Computed values

[r2SCAN+rVV10] Ge(111):H (1 H per top Ge), etch step (*Ge)3GeH + Cl2(g) → (*Ge)2GeHCl + *GeCl (Cl2 breaking the Ge-Ge back bond), cell area 1.25 nm² (remark: its k-points omit Γ, so the gap may be too wide): E_HOMO − E_vac of the slab before reaction = -4.69 eV, LUMO level of the slab before the etch step (E_vac = 0) = -3.21 eV
[PBEsol on HSE06 geometries] HfO2 in Pca21, Mg on Hf's site next to N on O's site, charge +2, spin 1/2, on the O site with 3 Hf at a mean 2.10 Å, about C1 symmetry, nucleus: Hf with 6 O at 2.05 to 2.22 Å and 1 N at 2.31 Å, 2.31 Å from the atom with the most spin (remark: the electron may be partly the host's own): ∫(ρ↑ − ρ↓) dV over the atom's Voronoi cell = 0.011 electrons
[r²SCAN] amorphous multicomponent oxide with In, Ga and Zn cations in a mole ratio of 2:1:2, Zn atom (bonded to 4 O; 3.25 Å from the defect) at an O vacancy with one H 2.3 Å away (charge -1; as H on metal; the missing O was bonded to 2 In and 1 Zn; the metals nearest to the vacant site are In at 1.6 Å, In at 1.8 Å, Zn at 2.3 Å, Zn at 2.8 Å and Zn at 3.3 Å) (remark: such values missed their lab check; a learned potential made the glass; metals trap two of the electrons, and in HSE06 such forms are almost never as stable as charge +1; the sign means little, as η is near 1): ⁶⁷Zn quadrupolar coupling constant C_Q = -19.0 MHz, quadrupolar asymmetry parameter ηQ = 0.99
[ωB97M-V//ωB97X-D3(BJ)] removal of N2 from gaseous Cr(CO)4(N2) to leave Cr(CO)4 (remark: not checked against measurements): bond dissociation energy D_0 = 0.80 eV
[LDA] polar orthorhombic (Pca21) ZrO2 with Al on 6.25% of the cation sites and Ta on 6.25% of the cation sites, (001) film at 0% biaxial strain, one quasi-random Zr28Al2Ta2O64 cell, uniform polarization reversal through the tetragonal structure (remark: the same calculation in r2SCAN+rVV10 missed its lab check; real films switch at far lower fields): Ec,int from the path's maximum slope, forward direction = 7.9 MV/cm, intrinsic Ec from the steepest slope of the path (backward) = 8.8 MV/cm
[ωB97M-V/SMD//B3LYP-D4] the aqueous cleavage of the Si-Si bond of Si(OH)3-Si(OH)3 (a cluster model of silicon) by HF2⁻, 3 further explicit waters, etchant at 1 mol/L, associative path (remark: this method missed its lab check): gas-phase electronic component of the free-energy barrier at 25 °C = -98.2 kJ/mol, implicit-solvent correction to the activation free energy at 25 °C = 85.7 kJ/mol, zero-point energy contribution to the Gibbs free energy of activation at 25 °C = 16.7 kJ/mol, thermal enthalpy term in the activation free energy at 25 °C = -6.0 kJ/mol, entropic contribution (−TΔS‡) to the Gibbs free energy of activation at 25 °C = 67.6 kJ/mol
[r2SCAN+rVV10] amorphous SiO2 with a surface OH density of 4.1 nm⁻², band of the rock of CH3 bonded to O (mixed with the bend of OH bonded to Si; 7 modes per cell) at the reacting site before the step O-H* + O-Hf(OMe)3* → (O)2Hf(OMe)2* + MeOH (earlier: Hf(OMe)4 monomer binds at O-H and loses OMe as MeOH), 1.5 nm² surface cell (remark: one small patch, and a learned potential made the glass): share of the assigned vibration in the band = 79 %
[r²SCAN] interstitial C near the SiO2 interfaces with the +c and −c polar faces of 4H-SiC (interface model 3), 3.6 Å into the 4H-SiC from interface 2, the C face, (000-1), of 4H-SiC against SiO2, bonded to 1 C + 3 Si at charge +2, bonded to 1 C + 3 Si at charge -2 (remark: one site in one model; shallow levels aren't counted; includes a wider rearrangement of the stack; its depth differs with its charge): favored charge state with the Fermi energy at the 4H-SiC VBM = 2 e, stable charge state at the CBM of 4H-SiC = -2 e
[LAK on r2SCAN geometries] indium gallium oxide (amorphous, 1 In per 2 Ga), O atom (bonded to 1 In and 2 Ga; 3.09 Å from the defect) at an O vacancy holding one H (charge -1; as H on metal; the missing O was bonded to 2 In and 1 Ga; nearest metals In at 1.6 Å, Ga at 1.8 Å, In at 2.5 Å, Ga at 3.1 Å and Ga at 3.3 Å) (remark: such values missed their lab check; a learned potential made the glass; metals trap two of the electrons, and in HSE06 such forms are almost never as stable as charge +1): C_Q(¹⁷O) = 4.11 MHz
[r2SCAN+rVV10] SiHCl3 adsorbed on bare Ta(110), coverage 0.81 per nm², intact (remark: at best metastable, as a reacted form is lower in r2SCAN+rVV10): shortest Cl-Ta bond length between adsorbate and surface = 2.95 Å, largest Δr(Si–Cl) upon adsorption = 0.014 Å, largest Δr(Si–H) upon adsorption = 0.001 Å
[rev-vdW-DF2] outward transport of boron atoms at the NiAl (100) facet terminated by aluminum, boron at 1.5 atoms per nm², moving from its lowest energy minimum at depths of 2.15 to 4.3 Å to its lowest at depths up to 2.15 Å (remark: not checked against measurements; run without spin, though it may be magnetic; a lower route may have been missed): ZPE-uncorrected overall barrier = 0.23 eV, zero-point energy correction to the barrier = -0.02 eV, pre-exponential factor at 300 °C = 7.3e+12 s⁻¹
[G0W0@ωB97X-D3(BJ)//ωB97X-D3(BJ)] gaseous SiH3(nBu), name: butylsilane (remark: not checked against measurements): ionization energy of occupied level 12, counted from the highest, degenerate levels grouped = 20.9 eV, ionization energy of occupied level 13, counted from the highest, degenerate levels grouped = 23.4 eV, ionization energy of occupied level 14, counted from the highest, degenerate levels grouped = 25.3 eV